r2SCAN meta-GGA run on tetragonal AgIn2AsSe2 (space group #119), (100) surface, thickness t = 6.4 Å finished: surface energy = 0.51 J/m2
DFT-LDA run on monoclinic CoNi2Sn4 (space group #12), (001) surface, thickness t = 10.0 Å (remark: doubtful: it includes the strain energy of another functional's geometry) finished: surface energy = 1.10 J/m2
r2SCAN meta-GGA run on hexagonal PtCu3 (space group #194), (0001) surface, thickness t = 4.2 Å finished: surface energy = 1.61 J/m2
r2SCAN meta-GGA run on tetragonal NbRhAu (space group #107), (110) surface, thickness t = 11.9 Å finished: surface energy = 1.61 J/m2
r2SCAN+rVV10 run on hexagonal Ti7Ni3 (space group #186), (10-10) surface, thickness t = 13.5 Å finished: surface energy = 2.29 J/m2
DFT (PBEsol) run on orthorhombic Mg8Au3Sn2 (space group #65), (010) surface, thickness t = 20.5 Å finished: surface energy = 0.86 J/m2
mBEEF run on tetragonal Mg4YPt5 (space group #123), (101) surface, thickness t = 9.8 Å (remark: doubtful: it includes the strain energy of another functional's geometry) finished: surface energy = 1.59 J/m2
HISS run on hexagonal ordered MnAs0.5Sb0.5 (space group #187), (11-20) surface, thickness t = 5.6 Å (remark: doubtful: it includes the strain energy of another functional's geometry) finished: surface energy = 0.91 J/m2
DFT (PBEsol) run on orthorhombic MnCo3Ga2 (space group #65), (010) surface, thickness t = 5.9 Å finished: surface energy = 1.71 J/m2
MACE-MPA-0 (machine-learned potential) run on Fe2Pd8Al (space group C2/m), (001) surface, 11.6 Å film finished: surface energy = 1.71 J/m2
DFT (PBEsol) run on monoclinic Pt3Cu4 (space group #12), (001) surface, thickness t = 12.2 Å finished: surface energy = 2.23 J/m2
DFT-LDA run on CoNi2Te2 (space group Ibam), (110) surface, 10.3 Å film (remark: doubtful: it includes the strain energy of another functional's geometry) finished: surface energy = 1.29 J/m2